Mg2SnSiAs4 (space group I-4); WC; median energy of the optical transitions: 3.533 eV
Cu4Cd3GeBi4 (space group #215); r²SCAN; formation energy: 0.12 eV per atom